## TlO (R-3m, rhombohedral)
r²SCAN+rVV10 results
E_form: -0.77 eV/atom

## YFe2 (P63/mmc, hexagonal)
GGA-PBE results
E_form: -0.05 eV/atom

## HSBr (P21, monoclinic)
r²SCAN+D4 results
E_form: -0.05 eV/atom

## Na2ZnV2O7 (P-421m)
r²SCAN results
E_form: -2.35 eV/atom

## CaMgCu2As2 (P21/m, monoclinic)
r²SCAN results
E_form: -0.68 eV/atom

## NbVF6 (Fm-3m, cubic)
r²SCAN+U results
E_form: -3.17 eV/atom

## K2AgSb (Cmcm, orthorhombic)
r²SCAN results
E_form: -0.51 eV/atom

## RbLaOsO4 (P4/nmm, tetragonal)
r²SCAN results
E_form: -2.10 eV/atom

## Li2Lu2ON2 (R-3m, rhombohedral)
r²SCAN results
E_form: -1.92 eV/atom

## OsSbS (P21/c)
r²SCAN results
E_form: -0.34 eV/atom

## Ra(N3)2 (I422)
r²SCAN results
E_form: -0.18 eV/atom

## LaMnO4 (I41/amd, tetragonal)
r²SCAN+U results
E_form: -2.52 eV/atom